Relaxed structures from a DFT study of the reaction GeCl2(g) → GeCl2* (addition to dangling bonds; the Ge atom bridges the two sites) at two bonded surface atoms (bare Ge and bare Ge) on otherwise H-covered Ge(110)

They can include metastable forms and reference structures, such as a clean host or a free molecule. Learned potentials proposed many of the starting structures, and made any amorphous part.

A slab (Cl2Ge61H22), relaxed in r2SCAN+rVV10 with the first 24 atoms held:
85
Lattice="12.0007 0 0 0 11.3144 0 0 0 27.5" pbc="T T F"
H 0 0.889 6
H 4 0.889 6
H 8.001 0.889 6
H 2 3.354 6
H 6 3.354 6
H 10.001 3.354 6
H 0 6.546 6
H 4 6.546 6
H 8.001 6.546 6
H 2 9.011 6
H 6 9.011 6
H 10.001 9.011 6
Ge 0 0 7.257
Ge 4 0 7.257
Ge 8.001 0 7.257
Ge 2 4.243 7.257
Ge 6 4.243 7.257
Ge 10.001 4.243 7.257
Ge 0 5.657 7.257
Ge 4 5.657 7.257
Ge 8.001 5.657 7.257
Ge 2 9.9 7.257
Ge 6 9.9 7.257
Ge 10.001 9.9 7.257
Ge -0.001 1.416 9.238
Ge 3.996 1.414 9.237
Ge 8.001 1.41 9.239
Ge 1.998 2.828 9.246
Ge 6 2.821 9.229
Ge 9.999 2.827 9.237
Ge 0 7.066 9.239
Ge 4 7.08 9.224
Ge 8.004 7.076 9.237
Ge 1.995 8.486 9.235
Ge 6.002 8.487 9.237
Ge 10.009 8.491 9.242
Ge 0.011 0.026 11.247
Ge 3.99 0.004 11.231
Ge 6.003 4.239 11.215
Ge 10.003 4.234 11.232
Ge 3.993 5.645 11.194
Ge 0.001 5.655 11.231
Ge 8.004 5.653 11.222
Ge 1.992 9.901 11.227
Ge 5.989 9.896 11.235
Ge 10.012 9.899 11.246
Ge 8.001 11.3 11.229
Ge 1.995 4.231 11.257
Ge 3.981 1.427 13.221
Ge 8.014 1.393 13.221
Ge 0.029 1.454 13.249
Ge 6.006 2.798 13.186
Ge 10 2.829 13.234
Ge 11.996 7.028 13.247
Ge 3.973 7.081 13.18
Ge 7.999 7.063 13.216
Ge 1.966 8.482 13.215
Ge 5.999 8.468 13.227
Ge 10.011 8.467 13.23
Ge 2.038 2.923 13.336
Ge 3.83 5.376 14.928
Ge 5.991 4.242 15.155
Ge 10.005 4.268 15.195
Ge 0.069 5.576 15.21
Ge 7.99 5.635 15.184
Ge 2 9.918 15.183
Ge 5.983 9.904 15.193
Ge 10.006 9.903 15.197
Ge 3.997 11.305 15.185
Ge 7.999 11.277 15.198
Ge 11.999 11.304 15.199
Ge 1.914 3.954 15.683
H 4 0.872 16.447
H 5.926 3.342 16.4
H 9.963 3.35 16.433
H 7.948 6.527 16.437
H 11.91 6.529 16.414
H 2.012 9.021 16.436
H 0.002 0.856 16.471
H 7.984 0.859 16.45
H 5.954 9.004 16.453
H 10.016 9.018 16.456
Ge 3.984 6.587 17.183
Cl 2.247 6.824 18.46
Cl 5.444 5.768 18.565

A slab (Cl2Ge61H22), relaxed in r2SCAN+rVV10 with the first 24 atoms held:
85
Lattice="12.0007 0 0 0 11.3144 0 0 0 27.5" pbc="T T F"
H 0 0.889 6
H 4 0.889 6
H 8.001 0.889 6
H 2 3.354 6
H 6 3.354 6
H 10.001 3.354 6
H 0 6.546 6
H 4 6.546 6
H 8.001 6.546 6
H 2 9.011 6
H 6 9.011 6
H 10.001 9.011 6
Ge 0 0 7.257
Ge 4 0 7.257
Ge 8.001 0 7.257
Ge 2 4.243 7.257
Ge 6 4.243 7.257
Ge 10.001 4.243 7.257
Ge 0 5.657 7.257
Ge 4 5.657 7.257
Ge 8.001 5.657 7.257
Ge 2 9.9 7.257
Ge 6 9.9 7.257
Ge 10.001 9.9 7.257
Ge 0.002 1.419 9.234
Ge 3.998 1.418 9.235
Ge 8 1.421 9.232
Ge 2.001 2.834 9.249
Ge 5.998 2.829 9.232
Ge 10.001 2.829 9.235
Ge 0.003 7.069 9.233
Ge 3.999 7.071 9.243
Ge 8 7.071 9.234
Ge 2 8.484 9.237
Ge 6 8.482 9.237
Ge 10.001 8.478 9.232
Ge 4 0.001 11.222
Ge 8.004 0.003 11.217
Ge 6.003 4.242 11.225
Ge 10.002 4.241 11.228
Ge 0 5.657 11.225
Ge 3.999 5.654 11.246
Ge 8.003 5.657 11.225
Ge 2 9.904 11.224
Ge 6.004 9.907 11.221
Ge 9.996 9.897 11.217
Ge 11.994 11.308 11.215
Ge 1.996 4.234 11.268
Ge 4.004 1.393 13.226
Ge 8.01 1.404 13.218
Ge 11.977 1.388 13.214
Ge 6.006 2.808 13.2
Ge 9.999 2.831 13.224
Ge 4.012 7.13 13.221
Ge 8.008 7.077 13.213
Ge 11.997 7.085 13.201
Ge 1.987 8.505 13.225
Ge 6.026 8.511 13.224
Ge 10.001 8.498 13.217
Ge 1.984 2.775 13.252
Ge 3.943 5.474 15.016
Ge 0.04 5.642 15.146
Ge 6.037 4.235 15.173
Ge 10.021 4.279 15.184
Ge 8.011 5.653 15.185
Ge 1.996 9.923 15.205
Ge 6.007 9.919 15.208
Ge 9.996 9.913 15.202
Ge 4.004 11.293 15.207
Ge 8.003 11.305 15.202
Ge 11.993 11.298 15.199
Ge 1.947 4.116 15.306
H 4.006 0.893 16.442
H 8.011 0.901 16.444
H 11.99 0.905 16.435
H 6.008 3.351 16.426
H 10.024 3.387 16.442
H 0.018 6.535 16.406
H 7.99 6.54 16.443
H 1.983 9.016 16.447
H 6.016 8.999 16.443
H 9.989 9.003 16.444
Cl 3.712 6.394 17.152
Ge 2.212 4.344 17.876
Cl 3.873 2.97 18.355

A slab (Cl2Ge61H22), relaxed in r2SCAN+rVV10 with the first 24 atoms held:
85
Lattice="12.0007 0 0 0 11.3144 0 0 0 27.5" pbc="T T F"
H 0 0.889 6
H 4 0.889 6
H 8.001 0.889 6
H 2 3.354 6
H 6 3.354 6
H 10.001 3.354 6
H 0 6.546 6
H 4 6.546 6
H 8.001 6.546 6
H 2 9.011 6
H 6 9.011 6
H 10.001 9.011 6
Ge 0 0 7.257
Ge 4 0 7.257
Ge 8.001 0 7.257
Ge 2 4.243 7.257
Ge 6 4.243 7.257
Ge 10.001 4.243 7.257
Ge 0 5.657 7.257
Ge 4 5.657 7.257
Ge 8.001 5.657 7.257
Ge 2 9.9 7.257
Ge 6 9.9 7.257
Ge 10.001 9.9 7.257
Ge 4.002 1.417 9.237
Ge 8.001 1.423 9.232
Ge 11.999 1.417 9.237
Ge 2.001 2.829 9.241
Ge 5.999 2.831 9.235
Ge 10.001 2.83 9.235
Ge 0.002 7.071 9.234
Ge 3.999 7.067 9.244
Ge 8 7.068 9.236
Ge 2.002 8.483 9.235
Ge 6.001 8.48 9.234
Ge 9.998 8.479 9.233
Ge 8.003 0.013 11.221
Ge 2.002 4.241 11.246
Ge 5.999 4.242 11.228
Ge 9.999 4.24 11.23
Ge 7.999 5.657 11.231
Ge 11.999 5.657 11.226
Ge 2 9.904 11.221
Ge 6.012 9.907 11.214
Ge 9.99 9.898 11.218
Ge 4.006 11.31 11.223
Ge 11.992 11.305 11.22
Ge 4.004 5.663 11.252
Ge 4.025 1.391 13.226
Ge 7.993 1.413 13.226
Ge 11.97 1.378 13.228
Ge 1.99 2.743 13.208
Ge 6 2.839 13.223
Ge 9.994 2.826 13.225
Ge 4.018 7.118 13.23
Ge 7.999 7.063 13.23
Ge 11.992 7.1 13.195
Ge 2.001 8.5 13.216
Ge 6.022 8.509 13.209
Ge 9.985 8.495 13.216
Ge 2.066 4.405 14.981
Ge 5.967 4.265 15.195
Ge 9.995 4.256 15.197
Ge 7.984 5.632 15.207
Ge 11.983 5.658 15.155
Ge 2.003 9.913 15.199
Ge 6.009 9.907 15.2
Ge 9.991 9.905 15.203
Ge 4.009 11.288 15.208
Ge 8 11.301 15.204
Ge 11.993 11.282 15.214
Ge 4.051 5.78 15.267
H 4.01 0.881 16.45
H 11.993 0.887 16.449
H 5.971 3.349 16.428
H 0.066 6.526 16.424
H 2.011 8.992 16.44
H 6.009 8.984 16.435
H 9.979 8.991 16.443
H 8.005 0.889 16.452
H 10.03 3.369 16.454
H 7.996 6.535 16.453
Cl 2.288 3.591 17.148
Ge 3.183 6.095 17.671
Cl 5.068 5.507 18.663
